Computed values

r²SCAN run on ScRhB2 in Pnma finished: calculated energy gap = 0.0 eV
HSEsol run on triclinic Y4OsBrCl3 in P-1 finished: calculated min. direct gap = 1.26 eV, calculated band gap in the presence of spin-orbit coupling = 1.09 eV, ρ = 5.17 g/cm^3, E_compound − E_competing phases = 3 meV/atom
r²SCAN run on hexagonal SrPt3Si2 in P6/mmm finished: atomic volume = 18 A^3/atom
r2SCAN+U run on BaFeO2 in P4/mmm finished: calculated energy gap = 0.6 eV